Simulation summary

Within r²SCAN+rVV10 + transition-state theory with a kT/h prefactor, an In dangling bond (backed by two P and one O) near the interface of Al2O3 on In-terminated InP(001) (0.4 Å into the InP from interface 2, the lower cation-terminated (001) face of InP against Al2O3, total charge 0, reaction: In-H + H2O → In-OH + H2) (remark: one path at one site in one model; an end point may not be fully relaxed; not checked against measurements) is found to have a log10(k_reverse [s⁻¹]) at 125 °C, incl. ZPE of -2.9 and a log10(k_reverse [s⁻¹]) at 400 °C, incl. ZPE of 3.8.
Within r²SCAN+rVV10 + transition-state theory with a kT/h prefactor, model-3 C adatom dangling bond at a hollow site, backed by three Si, near the SiO2 interface on polar 4H-SiC (0.5 Å into the amorphous SiO2 from interface 1, the Si face, (0001), of 4H-SiC against SiO2, total charge 0, reaction: C• + H2 → C-H + H) (remark: one path at one site in one model; the products have a lower arrangement; the same calculation in HSE06 missed its lab check) is found to have a log10(k_reverse [s⁻¹]) at 125 °C, incl. ZPE of 8.9 and a log10(k_reverse [s⁻¹]) at 400 °C, incl. ZPE of 10.8.
Within HSE06 + transition-state theory with a kT/h prefactor, a near-interfacial O vacancy in the Al2O3/In0.5Ga0.5As(001) heterostructure (As-terminated substrate) (1.8 Å into the amorphous Al2O3 from interface 1, the upper As-terminated (001) face of In0.5Ga0.5As against Al2O3, total charge 0, reaction: the O vacancy + H2 → 2 H on its cations) (remark: one path at one site in one model; an end point may not be fully relaxed; not checked against measurements) is found to have a log10(k_reverse [s⁻¹]) at 125 °C, incl. ZPE of -8.9 and a log10(k_reverse [s⁻¹]) at 400 °C, incl. ZPE of 0.2.
a Si dangling bond backed by two Si and one Ge near the interface of the HfO2/SiO2 stack on Si0.75Ge0.25(001) strained to Si (0.4 Å into the Si0.75Ge0.25 from interface 1, the upper (001) face of Si0.75Ge0.25 against SiO2, total charge 0, reaction: Si-H + H2O → Si-OH + H2) was studied in RPBE + transition-state theory with a kT/h prefactor (remark: one path at one site in one model; more than one step, with one saddle converged; the products have a lower arrangement; not checked against measurements), where its log10(k_reverse [s⁻¹]) at 125 °C, incl. ZPE equals -2.7 and its log10(k_reverse [s⁻¹]) at 400 °C, incl. ZPE equals 3.9.
a three-coordinate Ge site (all three neighbors Si) close to the interface in SiO2-covered unstrained Si0.75Ge0.25(001) (0.5 Å into the Si0.75Ge0.25 from interface 2, total charge 0, reaction: Ge-H → bare Ge + H in a nearby bond) was studied in HSE06 + transition-state theory with a kT/h prefactor (remark: one path at one site in one model; more than one step, with one saddle converged; the products have a lower arrangement; this method missed its lab check), where its log10(k_reverse [s⁻¹]) at 125 °C, incl. ZPE equals 9.6 and its log10(k_reverse [s⁻¹]) at 400 °C, incl. ZPE equals 11.2.
Within r²SCAN + transition-state theory with a kT/h prefactor, an N vacancy near the interface of Si3N4 on the polar faces of Al0.25Ga0.75N (5.3 Å into the amorphous Si3N4 from interface 2, the N face, (000-1), of Al0.25Ga0.75N against Si3N4, total charge +2, reaction: H in the N vacancy → the vacancy + H on a nearby anion) (remark: one path at one site in one model; a route with other bond changes is lower; the products have a lower arrangement; not checked against measurements) is found to have a log10(k_reverse [s⁻¹]) at 125 °C, incl. ZPE of -1.0 and a log10(k_reverse [s⁻¹]) at 400 °C, incl. ZPE of 4.9.
Within r²SCAN+rVV10 + transition-state theory with a kT/h prefactor, a Si dangling bond (backed by two O and one Si) near the interface of SiO2 on Si(111) (1.4 Å into the amorphous SiO2 from interface 1, total charge 0, reaction: Si• + HCl → Si-Cl + H) (remark: one path at one site in one model; the released atom ends up bonded, not free; more than one step, with one saddle converged; not checked against measurements) is found to have a log10(k_reverse [s⁻¹]) at 125 °C, incl. ZPE of -3.7 and a log10(k_reverse [s⁻¹]) at 400 °C, incl. ZPE of 3.3.
the •As(Ga2As) dangling bond near the Al2O3/GaAs(001) interface with As termination (1.6 Å into the GaAs from interface 2, the lower As-terminated (001) face of GaAs against Al2O3, total charge 0, reaction: As• + NH3 → As-NH2 + H) was studied in r²SCAN + transition-state theory with a kT/h prefactor (remark: one path at one site in one model; the released atom ends up bonded, not free; an end point may not be fully relaxed; the bonds that change differ from those named; more than one step, with one saddle converged; not checked against measurements), where its log10(k_reverse [s⁻¹]) at 125 °C, incl. ZPE equals 1.2 and its log10(k_reverse [s⁻¹]) at 400 °C, incl. ZPE equals 6.2.